{"compound": "Mo7Ti", "space_group": "#123", "system": "neutral missing Mo atom (site 4 of 4), periodic cell with 32 atoms", "method": "DFT (PBEsol)", "density of electronic states g(E) within roughly 0.4 eV on either side of the Fermi level [states/eV per atom]": 0.683}
{"compound": "Bi2Rh7NiMg10", "space_group": "#44", "system": "middle one of the dopant pairs", "method": "r²SCAN-L", "density of electronic states g(E) within roughly 0.4 eV on either side of the Fermi level [states/eV per atom]": 0.488}
{"compound": "RuTi12Si23", "space_group": "#3", "method": "r2SCAN meta-GGA", "density of electronic states g(E) within roughly 0.4 eV on either side of the Fermi level [states/eV per atom]": 0.396}
{"compound": "Co2FeMn", "space_group": "#123", "method": "MGGAC", "density of electronic states g(E) within roughly 0.4 eV on either side of the Fermi level [states/eV per atom]": 0.540, "spin polarization ratio near the Fermi energy [%]": 3.31, "maximum site-projected spin moment [μB]": 3.279}